First-principles data

Calculations on the reaction Zn(Me2amd)2* → Zn vacancy + Zn(Me2amd)2(g) (Me2amd = N,N'-dimethylacetamidinate) at a top Zn atom (originally bonded to 5 F) on (110) facet of ZnF₂ (1.65 nm² supercell) with rev-vdW-DF2//r²SCAN+rVV10 (remark: not checked against measurements; a state may be metastable) yield a desorption energy of the etch product of 3.23 eV. Calculations on the reaction Zn(acac)2* → Zn vacancy + Zn(acac)2(g) at a top Zn atom (originally bonded to 4 F and 1 O) on fluorinated w-ZnO(101̄0) (11.9 F/nm²) (1.34 nm² supercell) with rev-vdW-DF2//r²SCAN+rVV10 (remark: not checked against measurements; crowded by its periodic images; the surface is metastable, as it has a lower form) yield a desorption energy of the etch product of 2.15 eV. Calculations on the reaction Cu(acnac)* + H* (on O) → Cu vacancy holding 1 H + Cu(acnac)(g) (acnac = 4-iminopent-2-en-2-olate) at a top Cu atom (originally bonded to 1 O) on clean Cu₂O(111) (1.24 nm² supercell) with RPBE//r²SCAN+rVV10 (remark: not checked against measurements; its electronic state is in doubt) yield a desorption energy of the etch product of 1.07 eV. Calculations on the reaction HfI* + 3 Cl* → Hf vacancy + HfCl3I(g) at a top Hf atom (originally bonded to 4 O and 3 Cl) on chlorinated monoclinic HfO2(-111), with 9.2 Cl per nm² (1.31 nm² cell) with ωB97M-V//r²SCAN+rVV10 (remark: not checked against measurements; includes the strain of a crowded layer; may include a rearrangement of the surface) yield a desorption energy of the etch product of 1.75 eV. Calculations on the reaction Mn(hfac)2* → Mn vacancy + Mn(hfac)2(g) at a top Mn atom (originally bonded to 5 Cl) on (101̄4) facet of MnCl₂ (1.58 nm² supercell) with ωB97M-V//r²SCAN+rVV10 (remark: not checked against measurements) yield a desorption energy of the etch product of 2.33 eV. With ωB97M-V//r²SCAN+rVV10, we obtain for the reaction AlH2* + F* → Al vacancy + AlH2F(g) at a top Al atom (originally bonded to 5 F) on 5-coordinate surface site on α-AlF₃(011̄2) (1.92 nm² supercell) (remark: not checked against measurements) a desorption energy of the etch product of 4.19 eV. With r²SCAN+rVV10, we obtain for the reaction Ca(NH3)* + 2 F* → Ca vacancy + CaF2(NH3)(g) at a top Ca atom (originally bonded to 7 F) on (111) facet of CaF₂ (1.52 nm² supercell) (remark: not checked against measurements) a desorption energy of the etch product of 6.22 eV. With HSE06-D3(BJ)//r²SCAN+rVV10, we obtain for the reaction HfBr2* + 2 F* → Hf vacancy + HfF2Br2(g) at a top Hf atom (originally bonded to 6 F) on amorphous HfOF2 (1.39 nm² cell) (remark: not checked against measurements; one site of one small amorphous model) a desorption energy of the etch product of 2.68 eV. With rev-vdW-DF2//r²SCAN+rVV10, we obtain for the reaction Cu(Me2amd)2* → Cu(Me2amd)2(g) (Me2amd = N,N'-dimethylacetamidinate) at the added Cu atom (originally bonded to 3 Cu) on Cu(111) with an adatom (1.37 nm² cell) (remark: not checked against measurements) a desorption energy of the etch product of 3.27 eV. With r²SCAN+rVV10, we obtain for the reaction Mo(HCOO)* → Mo(HCOO)(g) at the added Mo atom (originally bonded to 4 Mo) on Mo(110) with one atom added on the surface (1.75 nm² supercell) (remark: not checked against measurements) a desorption energy of the etch product of 6.40 eV. Calculations on the reaction Hf(OCH3)4* → Hf vacancy + Hf(OCH3)4(g) at a top Hf atom (originally bonded to 6 F) on (100) facet of HfF₄ (1.52 nm² supercell) with ωB97M-V//r²SCAN+rVV10 (remark: not checked against measurements; a state may be metastable) yield a desorption energy of the etch product of 4.37 eV. Calculations on the reaction Sn(acac)2* + 2 F* → Sn vacancy + SnF2(acac)2(g) at a top Sn atom (originally bonded to 5 O and 1 F) on fluorine-terminated rutile SnO₂(110) at 9.3 F nm⁻² (1.29 nm² supercell) with RPBE//r²SCAN+rVV10 (remark: not checked against measurements; a state may be metastable; sensitive to the slab's thickness) yield a desorption energy of the etch product of -1.02 eV. Calculations on the reaction Al(en)* + 3 F* → Al vacancy + AlF3(en)(g) (en = ethylenediamine) at a top Al atom (originally bonded to 3 O and 3 F) on fluorinated α-Al2O3(0001), with 15.3 F per nm² (1.37 nm² cell) with r²SCAN+rVV10 (remark: not checked against measurements) yield a desorption energy of the etch product of 3.28 eV. Calculations on the reaction In(C2H5)* + 2 F* → In vacancy + InF2(C2H5)(g) at a top In atom (originally bonded to 3 O and 3 F) on F-terminated bixbyite In₂O₃(111) (3.4 F nm⁻²) (1.78 nm² supercell) with ωB97M-V//r²SCAN+rVV10 (remark: not checked against measurements; a state may be metastable) yield a desorption energy of the etch product of 5.08 eV. With rev-vdW-DF2//r²SCAN+rVV10, we obtain for the reaction MgCl2(CO)* + 2 H* (on O) → Mg vacancy holding 2 H + MgCl2(CO)(g) at a top Mg atom (originally bonded to 5 O) on bare MgO(100) (1.41 nm² cell) (remark: not checked against measurements; a state may be metastable) a desorption energy of the etch product of 2.44 eV. With HSE06-D3(BJ)//r²SCAN+rVV10, we obtain for the reaction Cr(acac)3* + 3 H* (on O) → Cr vacancy holding 3 H + Cr(acac)3(g) at a top Cr atom (originally bonded to 5 O) on bare Cr2O3(01-12) (1.32 nm² cell) (remark: not checked against measurements; a state may be metastable; crowded by its periodic images) a desorption energy of the etch product of 3.26 eV. With rev-vdW-DF2//r²SCAN+rVV10, we obtain for the reaction Zr(TMEDA)* + 4 F* → ZrF4(TMEDA)(g) (TMEDA = tetramethylethylenediamine) at the added Zr atom (originally bonded to 6 F) on β-ZrF₄(100) + 1 ZrF₄ unit (1.54 nm² supercell) (remark: not checked against measurements) a desorption energy of the etch product of 1.95 eV. Calculations on the reaction CoCl2(NH3)* → CoCl2(NH3)(g) at the added Co atom (originally bonded to 3 Co) on Co(0001) with one atom added on the surface (1.31 nm² supercell) with r²SCAN+rVV10 (remark: not checked against measurements; a state may be metastable) yield a desorption energy of the etch product of 3.38 eV. With HSE06-D3(BJ)//r²SCAN+rVV10, we obtain for the reaction Ga(acac)2* + F* → GaF(acac)2(g) at the added Ga atom (originally bonded to 6 F) on GaF3(01-12) with one added GaF3 unit (2.01 nm² cell) (remark: not checked against measurements; a state may be metastable) a desorption energy of the etch product of 3.15 eV. With rev-vdW-DF2//r²SCAN+rVV10, we obtain for the reaction Ni(CNCH3)2* + 2 Cl* → Ni vacancy + NiCl2(CNCH3)2(g) at a top Ni atom (originally bonded to 5 Cl) on (101̄4) facet of NiCl₂ (1.44 nm² supercell) (remark: not checked against measurements; another spin state is close in energy) a desorption energy of the etch product of 1.56 eV. Calculations on the reaction In(Me2amd)3* → In vacancy + In(Me2amd)3(g) (Me2amd = N,N'-dimethylacetamidinate) at a top In atom (originally bonded to 6 F) on (011̄2) facet of InF₃ (1.17 nm² supercell) with r²SCAN+rVV10 (remark: not checked against measurements; a state may be metastable; crowded by its periodic images) yield a desorption energy of the etch product of 3.83 eV. Calculations on the reaction Y(acac)2* + F* → Y vacancy + YF(acac)2(g) at a top Y atom (originally bonded to 8 F) on YF3(010) (1.66 nm² cell) with rev-vdW-DF2//r²SCAN+rVV10 (remark: not checked against measurements; a state may be metastable) yield a desorption energy of the etch product of 4.35 eV. With RPBE//r²SCAN+rVV10, we obtain for the reaction Zr(acac)4* + 4 H* (on O) → Zr vacancy holding 4 H + Zr(acac)4(g) at a top Zr atom (originally bonded to 6 O) on uncovered monoclinic ZrO₂ (1̄11) (1.33 nm² supercell) (remark: not checked against measurements; a state may be metastable; crowded by its periodic images) a desorption energy of the etch product of -1.14 eV. With ωB97M-V//r²SCAN+rVV10, we obtain for the reaction Cu(py)* + I* → Cu vacancy + CuI(py)(g) (py = pyridine) at a top Cu atom (originally bonded to 3 I) on (110) facet of CuI (1.52 nm² supercell) (remark: not checked against measurements; includes a rearrangement of the surface; the vacancy's form may be peculiar to r2SCAN+rVV10) a desorption energy of the etch product of 3.08 eV. With rev-vdW-DF2//r²SCAN+rVV10, we obtain for the reaction LaI2* + F* → La vacancy + LaFI2(g) at a top La atom (originally bonded to 9 F) on (0001) facet of LaF₃ (1.33 nm² supercell) (remark: not checked against measurements) a desorption energy of the etch product of 5.68 eV. With rev-vdW-DF2//r²SCAN+rVV10, we obtain for the reaction Ni(hfac)2* + 2 H* (on O) → Ni vacancy holding 2 H + Ni(hfac)2(g) at a top Ni atom (originally bonded to 5 O) on clean NiO(100) (1.38 nm² supercell) (remark: not checked against measurements; a structure isn't fully relaxed; another spin state is close in energy; crowded by its periodic images) a desorption energy of the etch product of 1.85 eV. With rev-vdW-DF2//r²SCAN+rVV10, we obtain for the reaction Ti(HCOO)4* + 4 H* (on O) → Ti vacancy holding 4 H + Ti(HCOO)4(g) at a top Ti atom (originally bonded to 5 O) on bare anatase TiO2(101) (1.55 nm² cell) (remark: not checked against measurements; the last uptake includes an O atom's return to its site) a desorption energy of the etch product of 3.09 eV. Calculations on the reaction Mg(OH)* + Cl* → Mg vacancy + MgCl(OH)(g) at a top Mg atom (originally bonded to 5 Cl) on MgCl2(10-14) (1.56 nm² cell) with HSE06-D3(BJ)//r²SCAN+rVV10 (remark: not checked against measurements) yield a desorption energy of the etch product of 4.26 eV. Calculations on the reaction Hf(C2H5)* + 3 F* → Hf vacancy + HfF3(C2H5)(g) at a top Hf atom (originally bonded to 6 F) on (100) facet of HfF₄ (1.52 nm² supercell) with ωB97M-V//r²SCAN+rVV10 (remark: not checked against measurements) yield a desorption energy of the etch product of 3.85 eV. With RPBE//r²SCAN+rVV10, we obtain for the reaction Li(NMe2)* → Li vacancy + Li(NMe2)(g) at a top Li atom (originally bonded to 5 F) on (100) facet of LiF (1.18 nm² supercell) (remark: not checked against measurements) a desorption energy of the etch product of 1.77 eV. With ωB97M-V//r²SCAN+rVV10, we obtain for the reaction Ag(CH3)* → Ag vacancy + Ag(CH3)(g) at a top Ag atom (originally bonded to 4 Cl) on (100) facet of AgCl (1.81 nm² supercell) (remark: not checked against measurements; includes a rearrangement of the surface; the whole slab distorted, so it may not be the real surface) a desorption energy of the etch product of 2.12 eV. With HSE06-D3(BJ)//r²SCAN+rVV10, we obtain for the reaction Al(C2H5)2* + F* → Al vacancy + AlF(C2H5)2(g) at a top Al atom (originally bonded to 4 F and 2 O) on amorphous AlOF (in a rebuilt form of the surface, 1.39 nm² cell) (remark: not checked against measurements; a state may be metastable; one site of one small amorphous model) a desorption energy of the etch product of 4.20 eV.